Calculated properties

the reaction HCO* → CH* + O* on Mo(110) precovered with 10.7 O per nm², 1.12 nm² cell; RPBE//rev-vdW-DF2 (remark: the layer has a lower arrangement that the search missed; the barrier may be far too high, as the path may not begin at the reactant's lowest pose); activation barrier relative to the adsorbed reactant 1.48 eV; reverse activation energy relative to the separately adsorbed products 2.77 eV; coverage-induced shift of the transition-state energy from its clean-surface value, both relative to the gas phase 1.67 eV
CHCHCCHO* → CHCHCCO* + H* on Ir(111); RPBE//rev-vdW-DF2; activation barrier relative to the adsorbed reactant 0.51 eV
the reaction Ru(CH3C(O)CHC(CH2)O)* → Ru* + CH3C(O)CHC(CH2)O* on Ru(10-11); rev-vdW-DF2 (remark: this method missed its lab check); activation barrier relative to the adsorbed reactant 0.74 eV
bond scission in CH$_3$OH* to give CH$_3$* and OH* on Rh(111) with a pre-existing CO adlayer of density 6.0 nm⁻², 1.01 nm² cell; optB88-vdW//rev-vdW-DF2 (remark: the same calculation in rev-vdW-DF2 missed its lab check on clean surfaces' barriers); activation barrier relative to the adsorbed reactant 1.69 eV; reverse activation energy relative to the separately adsorbed products 1.47 eV; TS energy vs. gas-phase reactant 0.54 eV; coverage-induced shift of the transition-state energy from its clean-surface value, both relative to the gas phase -0.59 eV
the reaction CF3C(O)2CHC(O)O* → CF3C(O)O* + CHC(O)O* on Cu(111); RPBE//rev-vdW-DF2; activation barrier relative to the adsorbed reactant 0.48 eV
Al(acac)I* dissociation to AlI* and acac* on Al/Ni-terminated NiAl(110), acac: acetylacetonate; r2SCAN+rVV10//rev-vdW-DF2 (remark: the same calculation in rev-vdW-DF2 missed its lab check); activation barrier relative to the adsorbed reactant 1.22 eV